Compound	System	Functional	Remark	Formation energy of the added O (relative to O2 at 0 K, uncorrected) [eV]
short-circuited Ru(0001)/Hf₀.₅Zr₀.₅O₂(111)/Ru(0001) capacitor with a polar Pca2_1 film	6 cation planes thick, ordered alloy, hcp Ru strained to fit the film, abrupt single-domain model, polarization counted from cubic fluorite, polarized from bottom to top, with one added O atom just above cation plane 5 from the bottom (by its place in the cubic fluorite), one per 45 Å², neutral cell	RPBE on r²SCAN+rVV10 geometries	not checked against measurements	1.78